According to HSE06-D3(BJ)//r2SCAN+rVV10, the reaction O-SiH(NMe2)2* + NH2 → O-Si(NMe2)2* + NH3 (hydrogen abstraction by a radical; following O-H* + SiH(NMe2)3 → O-SiH(NMe2)2* + HNMe2; the grafted Si is bonded to one O of the surface) on OH-terminated α-cristobalite SiO2(101) with 4.9 OH nm⁻² as single silanols (1.63 nm² cell) (remark: not checked against measurements; depends by tenths of an eV on whether the radical is hydrogen-bonded; depends on whether the radical takes a hydrogen bond) has an activation barrier (from the adsorbed state) of 0.05 eV, a transition-state energy (relative to the separated reactants) of -0.28 eV, a reverse barrier (from the adsorbed products) of 1.02 eV and an overall barrier (largest rise from any state to a later one, desorption included) of 0.58 eV.

At the HSE06 on r2SCAN geometries level, an O atom (bonded to 2 Ga and 1 Zn; 2.82 Å from the defect) at interstitial H (charge +1; as a hydroxyl; nearest metals Ga at 2.4 Å, Zn at 2.5 Å, Zn at 2.7 Å, Zn at 2.7 Å and Zn at 3.2 Å) in InGaZnO4 (amorphous, low density, 4.75 g/cm³) (remark: such values missed their lab check; a learned potential made the glass) shows a quadrupole coupling C_Q of ¹⁷O of 5.16 MHz.